Simulation summary

At the HSE06 + spin-orbit coupling level, holes in Ge2TeS2 in Cc shows a thermopower at 900 K for a doping level of 1e+18 cm⁻³ of 703 μV K⁻¹, a thermopower at 900 K for a doping level of 1e+19 cm⁻³ of 505 μV K⁻¹, a thermopower at 900 K for a doping level of 1e+20 cm⁻³ of 310 μV K⁻¹ and a thermopower at 900 K for a doping level of 1e+21 cm⁻³ of 132 μV K⁻¹.
According to HSE06 + spin-orbit coupling, electrons in the conduction band of Cs₃HSe₂O₈ phase III has a thermopower at 900 K for a doping level of 1e+18 cm⁻³ of -551 μV K⁻¹, a thermopower at 900 K for a doping level of 1e+19 cm⁻³ of -354 μV K⁻¹ and a thermopower at 900 K for a doping level of 1e+20 cm⁻³ of -170 μV K⁻¹.
At the r2SCAN + spin-orbit coupling level, electrons in SrSi(AsO4)2 in C2/m shows a thermopower at 900 K for a doping level of 1e+18 cm⁻³ of -543 μV K⁻¹, a thermopower at 900 K for a doping level of 1e+19 cm⁻³ of -346 μV K⁻¹ and a thermopower at 900 K for a doping level of 1e+20 cm⁻³ of -163 μV K⁻¹.
According to r2SCAN + spin-orbit coupling, electrons in KInP2S7 in C2 has a thermopower at 900 K for a doping level of 1e+18 cm⁻³ of -732 μV K⁻¹, a thermopower at 900 K for a doping level of 1e+19 cm⁻³ of -534 μV K⁻¹, a thermopower at 900 K for a doping level of 1e+20 cm⁻³ of -335 μV K⁻¹ and a thermopower at 900 K for a doping level of 1e+21 cm⁻³ of -133 μV K⁻¹.